DFT results

Formula & System & Theory & Remark & Net Bader charge on the adsorbate [e] & Work function change on adsorption [eV] & Highest harmonic wavenumber of the adsorbate [cm-1] \\
\hline
N(ads) on Rh(111) precovered with C5H5 at 1.9 groups/nm² & surface cell area 1.57 nm² & rev-vdW-DF2 & - & -0.71 & 0.03 & 522 \\
adsorbed CH2CH2I on the ruthenium (0001) surface already bearing 1.9 methylcyclopentadienyl groups per square nanometer & surface cell area 1.59 nm² & rev-vdW-DF2 & an adsorbed state may be short-lived & -0.24 & -0.17 & 3001 \\